orthorhombic Be2Cd3STe4 [Imm2, no. 44] | SCAN (remark: doubtful: it includes the strain energy of another functional's geometry) | energy of mixing from Be5STe4 and Cd5STe4 in the Imm2 structure: 19.48 meV/atom